Simulation summary

* clean Ru(0001) compared with amorphous SiO2 with an OH density of 4.1 nm⁻², initial uptake of dicobalt hexacarbonyl tert-butylacetylene with no inhibitor, under 10 Pa of precursor: transition-state theory on r2SCAN+rVV10 (no better than guessing on published processes) (remark: this method missed its lab check on sticking probabilities; first steps on ideal surfaces, not a film's selectivity; one patch of a glass that a learned potential made; the limits are for a further step that takes 1 s or no time; the slab has a lower form; this approach missed its lab check on selectivity; uptake on Ru(0001) may be too high; uptake on SiO2 is rough) log10(uptake rate on Ru(0001) / uptake rate on SiO2) at 150 °C, upper limit 13.6